{"compound": "2H-aluminium nitride", "system": "Zn_Al-V_N pair, charge -1, spin 1/2, about Cs symmetry, nucleus: Al with 3 N at 1.88 to 1.91 Å, with the most spin", "method": "HSE", "remark": "the isotropic part lacks core polarization", "smallest-magnitude principal component of A(²⁷Al) [MHz]": 278, "intermediate-magnitude principal value of the ²⁷Al hyperfine tensor [MHz]": 280, "aluminum-27 A-tensor principal value with the largest magnitude [MHz]": 336}
{"compound": "α-aluminum(III) oxide", "system": "Mo_Al, charge +2, spin 1/2, about C1 symmetry, nucleus: Al with 6 O at 1.83 to 2.00 Å, 3.58 Å from the atom with the most spin", "method": "HSE", "remark": "the isotropic part lacks core polarization", "smallest-magnitude principal component of A(²⁷Al) [MHz]": 10.3, "intermediate-magnitude principal value of the ²⁷Al hyperfine tensor [MHz]": 10.5, "aluminum-27 A-tensor principal value with the largest magnitude [MHz]": 14.8}